Calculated properties

body-centered tetragonal niobium dioxide [I41/a], Li interstitial (Li_i), with the pure elements as reservoirs by DFT-HSE06 (remark: a lower state may be missing; not checked against measurements) → midgap formation energy -1.07 eV, stable charge state q at midgap EF 1 e, defect formation energy of the +1 charge state for EF at the valence band edge -1.82 eV, defect formation energy of the 0 charge state for EF at the valence band edge -0.49 eV